Computed values

## CaNiRuGe2 [I-4m2], (100) surface, 6.0 Å film
GGA-PBEsol results
mean density of states in a window of roughly ±0.2 eV centred on E_F: 0.714 states/eV per atom

## Mg2Ni3As [P63/mmc], (10-10) surface, 4.3 Å film
PET-OMat-S (machine-learned potential) results
surface energy: 1.45 J/m^2

## Co₃Ru₂(100) [C2/m, monoclinic], 3.6 Å slab
GGA-PBEsol results
surface energy: 3.19 J/m^2

## ThZn4 [I4/mmm], Mg substituting for Zn (4-fold site), 1 in 20
N12 results
remark: doubtful: it includes the strain energy of another functional's geometry
substitution energy: 0.51 eV

## IrLi₂Br₆ [P3̄1m, trigonal]
HSE06+D3(BJ) results
E_form: -1.10 eV per atom

## PtTiS₄ [P3̄m1, trigonal], nitrogen incorporated on the sulfur sublattice (N_S) (next to 3 Ti), 1 in every 16 substituted
PET-OMat-S (machine-learned potential) results
remark: doubtful: it includes the strain energy of another functional's geometry
substitution energy: 1.17 eV

## ordered HfSnS₂.₅Se₁.₅ [Pm, monoclinic], antimony incorporated on the sulfur sublattice (Sb_S) (site 2 of 5), 1 in every 10 substituted
PET-OMat-S+D3(BJ) (machine-learned potential) results
substitution energy: 3.11 eV

## InGa2Al2P3Sb2 [C2]
GGA-PBEsol results
E_form: -0.23 eV per atom